{"formula": "(10-10) wurtzite AlAs surface", "sg": "P63mc, hexagonal", "case": "10.4 Å film", "xc": "DFT-PBEsol", "electron affinity χ [eV]": 3.9, "experiment": "AlAs (zincblende, F-43m): electron affinity = 3.5 eV (298 K)"}
{"formula": "Ga4AlPAs4", "sg": "Imm2", "case": "(100) surface, 8.0 Å film", "xc": "DFT-PBEsol", "remark": "doubtful: the k-points may have missed a band edge, or a crossing of bands", "electron affinity χ [eV]": 4.1}
{"formula": "(11-20) ordered Sc0.5In0.5N surface", "sg": "P3m1, trigonal", "case": "7.1 Å film", "xc": "B3LYP+D3(BJ)-ATM", "electron affinity χ [eV]": 2.7}
{"formula": "Sr2ZrTiO6", "sg": "I4/m", "case": "(100) surface, 8.3 Å film", "xc": "DFT (LDA)", "electron affinity χ [eV]": 3.4}
{"formula": "galena (PbS)", "sg": "Fm-3m, cubic", "case": "(001) surface, 6.0 Å film", "xc": "WC", "electron affinity χ [eV]": 2.9, "experiment": "PbS (Fm-3m): electron affinity = 4.6 eV (300 K)"}
{"formula": "BiSbS3", "sg": "R3m, rhombohedral", "case": "nanosheet, 1 layer", "xc": "hybrid DFT (HSE06)", "remark": "doubtful", "electron affinity χ [eV]": 5.0}
{"formula": "(11-20) ordered ZnSe0.5Te0.5 surface", "sg": "R3m, rhombohedral", "case": "4.2 Å film", "xc": "HSE06@PBE", "electron affinity χ [eV]": 3.0}
{"formula": "(11-20) AlBN2 surface", "sg": "P3m1, trigonal", "case": "4.3 Å film", "xc": "DFT-PBE", "electron affinity χ [eV]": 3.1}
{"formula": "(010) ordered Sn0.25Si0.75 surface", "sg": "Fmm2, orthorhombic", "case": "19.3 Å film, hydrogen-capped", "xc": "DFT-PBEsol", "electron affinity χ [eV]": 3.9}
{"formula": "(0001) phenacite-type Ge3N4 surface", "case": "7.8 Å film", "xc": "DFT-PBEsol", "electron affinity χ [eV]": 5.3}
{"formula": "(010) Mg2CdO3 surface", "sg": "Immm, orthorhombic", "case": "6.7 Å film", "xc": "DFT-PBE", "electron affinity χ [eV]": 3.3}
{"formula": "(001) SnGeSi surface", "sg": "C2/m, monoclinic", "case": "10.6 Å film, hydrogen-capped", "xc": "PBE+D3(BJ)", "electron affinity χ [eV]": 3.8}
{"formula": "InSb3Se4TeS", "case": "nanosheet", "xc": "DFT-PBE", "remark": "doubtful", "electron affinity χ [eV]": 4.7}
{"formula": "CsKPtCl3Br3", "sg": "R3m", "case": "(11-20) surface, 7.5 Å film", "xc": "DFT-PBEsol", "electron affinity χ [eV]": 4.7}
{"formula": "(010) Na2ZnHfO4 surface", "sg": "C2/m, monoclinic", "case": "4.7 Å film", "xc": "DFT (r2SCAN)", "electron affinity χ [eV]": 2.5}
{"formula": "ordered Al0.25In0.75Se", "case": "nanosheet", "xc": "hybrid DFT (HSE06)", "remark": "doubtful", "electron affinity χ [eV]": 3.5}